Computed values

| Crystal | Symmetry | System | Functional | Remark | Result |
|---|---|---|---|---|---|
| barium lanthanum ruthenium oxide Ba2LaRuO6 | C2/m, monoclinic | at 300 kelvin | r²SCAN | - | lattice thermal conductivity 1.7 W/(m K); isotopically pure lattice thermal conductivity 1.7 W/(m K); lattice thermal conductivity in 100 nm grains 1.5 W/(m K); lattice thermal diffusivity 0.75 mm²/s; isochoric heat capacity 2.22 MJ/(m³ K); heat capacity weighted anharmonic linewidth percent of frequency 4.1 |
| palladium boride Pd2B | Pnnm, orthorhombic | at 600 kelvin | r²SCAN | metallic, and in good metals electrons carry most of the heat; by r2SCAN, their part is 65 W/(m K) at 300 K; the lattice part leaves out scattering by electrons, so may be too high | lattice thermal conductivity (a) 1.9 W/(m K); lattice thermal conductivity (b) 2.1 W/(m K); lattice thermal conductivity (c) 2.4 W/(m K) |